RbLiZnF6 (P312), -0.75% uniaxial strain along [0001]; PBEsol (remark: without LO-TO splitting); highest optical phonon frequency at Γ: 465 cm-1